crystal  symmetry  functional  result
C20H10ClFN2O  P-1  HSE  calculated least direct gap 2.15 eV; calculated band gap with spin-orbit coupling 2.15 eV
Mn1 O9 S3  Cc  HSE  calculated least direct gap 3.29 eV